* trigonal ordered ZrS$_{1.5}$Te$_{0.5}$ (space group P3m1), on the lattice of Sn2S3Te: PBE+D3(BJ) mean distance to the closest neighbouring atom 2.621 Å, mean bond length between the Zr site and its 6 nearest neighbours 2.654 Å